First-principles data

[r2SCAN+U] AgPdCrF6 in P2/m: formation energy = -2.0 eV/atom